Computed values

[transition-state theory on optB88-vdW//r2SCAN+rVV10] fluorine-functionalized amorphous SiO2 at a coverage of 4.1 F/nm², reaction F* + MoCl5 → Cl* + MoFCl4, 1.45 nm² cell, gas at 10 Pa (remark: r2SCAN+rVV10 missed its lab check on sticking probabilities; one patch of a glass that a learned potential made; the slab has a lower form): Arrhenius activation energy for reaction from the adsorbed state (250 °C) = 1.20 eV, log k (base 10, k in s⁻¹) for the surface reaction from the adsorbed state at 250 °C = 0.4, log10 of the rate constant of the reverse reaction in s⁻¹ at 250 °C = 7.9, log10 of the reaction probability per surface collision at 250 °C = -9.8